Computed values

formula, system, theory, remark, result
the gas-phase protolysis CoCl2 + HN(CH3)2 → Co(N(CH3)2)Cl + HCl, -, CCSD(T)//ωB97X-D3(BJ), the same calculation in ωB97M-V missed its lab check on transition metals' reaction enthalpies, heat of reaction ΔH at 298 K 78.4 kJ mol⁻¹
bare wurtzite ZnO(10-10), "ordered monolayer of the thiol C11H22S (R-SH → RS* + H*, R = undec-10-enyl, H* on a surface anion)", r²SCAN+rVV10 on rev-vdW-DF2 geometries, this kind of calculation missed its lab check, "grafting density giving the lowest per-molecule energy (of 2.98, 3.98 and 4.47) 2.98 molecules/nm²"
Sn-substituted perovskite SrZrO3 (4 Sn on Zr sites per 8 formula units), "single-domain crystal at 0 K modeled by one zero-stress SQS, strain held fixed, space group P-1, pseudocubic lattice constants a ≤ b ≤ c", r²SCAN+rVV10 with PBEsol's Born charges and ε∞, this method missed its lab check, avg. static dielectric constant κ 22.4; a-axis static dielectric constant 23.2; static permittivity εb 22.2; static εr along c 21.8
the aqueous equilibrium [Hf(OH)6]²⁻ + C2H6O2 ⇌ [Hf(C2H5O2)(OH)5]²⁻ + H2O, "ligand, in any protonation state: ethylene glycol", ωB97M-V/SMD//B3LYP-D4 with 12 explicit outer waters plus a DLPNO-CCSD(T) correction found without them, "not checked against measurements, and ωB97M-V/SMD's mean absolute error on binding constants is 2.5 log units; a structure keeps a stray imaginary mode", common logarithm of the reaction equilibrium constant at 25 °C 1.2
"SiO2 (amorphous, Si:OH = 6:1, model formula Si36O75H6)", "reaction Si-O + H2S → Si-SH + H-O of one molecule with one Si-O bond, at a single Si–O bond (length 1.61 Å) picked for a low-lying product, the Si attacked having 4 O bonded and the O leaving having 2 Si, angled 141° to the bond, molecule beside it, pre-reaction", r²SCAN+rVV10, the glass is a bond-switching model, Bader atomic charge Q of the attacked silicon centre 3.27 e; q_Bader(leaving O) -1.64 e; QTAIM charge of the molecule's S atom 0.04 e; QTAIM charge of the transferred H atom 0.02 e
AlAs, "Be–Be complex (BeAl–BeAl), minimum-energy configuration at every charge state", HSE06 hybrid DFT, a charge isn't stable at this strain; not checked against measurements, "ΔEf at +2% biaxial strain in the (001) plane, lowest-energy defect orientation, q = -1, EF = E_VBM 31 meV"
regular bond between Si and O near the interface of amorphous SiO2 on β-phase Ga2O3(-201), "1.7 Å into the amorphous SiO2 from interface 1, total charge 0, reaction: Si-O + H2 → Si-H + H-O", HSE06 hybrid DFT, "one path at one site in one model; the bonds that change differ from those named; an end point may not be fully relaxed; more than one step, with one saddle converged; not checked against measurements", apparent activation energy relative to the separated neutral site and gas-phase H2 1.82 eV
In-Ga-O in the amorphous phase (In:Ga at. ratio 1:2), "O atom (bonded to 1 In and 3 Ga at 1.86 to 2.39 Å), melt-quench model no. 7, without defects", r2SCAN meta-GGA, such values missed their lab check; a learned potential made the glass, electric quadrupole coupling constant C_Q of the O-17 nucleus 3.76 MHz; quadrupolar asymmetry 0.36
O interstitial near the interface between HfO2/SiO2 and Si0.5Ge0.5(001) strained to Si, "6.7 Å into the Si0.5Ge0.5 from interface 1, the upper (001) face of Si0.5Ge0.5 against SiO2, bonded to 2 Si at charge 0", HSE06 hybrid DFT, one site in one model; shallow levels aren't counted, charge state with the lowest formation energy at every Fermi level in the Si0.5Ge0.5 gap 0.00 e
Si(100)-(2×1) with one OH and one H coadsorbed on each dimer in a non-alternating arrangement along the row, "N atom (in C12H31MoN4; bonded to 2 C and Mo; accepting an H bond from O) of reacted Mo(NtBu)2(NMe2)2 (turned into C12H31MoN4 (with H from the slab, on O)), adsorbed at an areal density of 0.42/nm²", r²SCAN+rVV10, "the surface is metastable, as it has a lower form; other products may be lower", r(N-C) 1.46 Å; r(N-Mo) 2.08 Å; r(H···A) as hydrogen-bond acceptor from O–H 1.61 Å; height h above the top non-H atom of the adsorbate-free slab 1.9 Å
diffusion of the Si self-interstitial along the coincidence interface of tetragonal WSi2(110) with N-terminated TiN(111), "matched at 4:9 surface cells, rotated by 0.2°, TiN strained by 1.2% and 0.4%", r2SCAN meta-GGA, this method missed its lab check; an idealized interface, "migration barrier in the easiest direction minus the bulk's, plus the segregation energy -5.09 eV"
zircon-type HfSiO4, "N atom occupying an O lattice site (NO), μ_tot(q = +4) = 1 μB, μ_tot(q = +3) = 2 μB", r2SCAN meta-GGA, it has rearranged away from the named sites; the same atoms are lower as another defect; one charge is never the lowest (negative U); the spin is unsure; from an extrapolated curve; such values missed their lab check, energy released on relaxing charge state +4 from the equilibrium geometry of charge state +3 to its own 3.63 eV